Calculated properties

| Formula | Symmetry | System | Theory | Remark | Result |
|---|---|---|---|---|---|
| Ba3SrNb2O9 | P-3m1 | +2.4% biaxial strain in the (0001) plane, other dimensions held | DFT-r2SCAN | without LO-TO splitting | top zone-centre optical mode 802 1/cm |
| tetragonal TiPtAuZn | I4̄m2 | - | r2SCAN+rVV10 | - | mean density of states in a window of roughly ±0.2 eV centred on E_F 0.672 states/eV per atom; average band velocity magnitude at E_F 4.473 10⁵ m/s |
| monoclinic GaAl₂N₂P | Cm | under biaxial strain of +2.4% in the (100) plane | DFT-r2SCAN | - | strain energy 14.34 meV/atom; average in-plane normal stress (+ tensile, − compressive) 7.016 GPa |
| tetragonal CaMg₂H₆ | P4/mmm | under biaxial strain of +1.6% in the (110) plane | r2SCAN+D3(BJ)-ATM | - | calculated bandgap 2.9 eV |
| tetragonal AlHfBi | P4/nmm | at the lattice parameters of MgHfBi | DFT-PBEsol | - | lowest Γ-point phonon frequency excluding acoustic modes (imaginary reported as negative) 54.25 1/cm |
| Al4BAs5 | R3m | - | r2SCAN+rVV10 | - | V/N 21 Å3/atom |
| orthorhombic FeCo₃Ni₂Zn₂N₂ | Fmmm | - | DFT-r2SCAN | - | magnetic moment 0.7 μB per atom |
| In6GaN2As5 | R3m | - | PET-OMAD-S (machine-learned potential) | - | formation enthalpy 0.1 eV/atom |
| cubic MgZrIrIn | F4̄3m | under biaxial strain of -1.5% in the (001) plane | DFT (LDA) | - | calculated lowest direct bandgap 1.309 eV |
| Ag2CdSnBr6 | R3 | - | DFT-r2SCAN | - | K_0 36 GPa |
| Ni4Au | C2/m | - | BEEF-vdW | - | magnetic moment 0.5 μB per atom |
| hexagonal NaCaLuH₆ | P6̄ | ε_biax = -1.5% in the (0001) plane, all other strains zero | PET-OMat-S (machine-learned potential) | - | strain energy 1.879 meV/atom; average in-plane normal stress (+ tensile, − compressive) -1.860 GPa |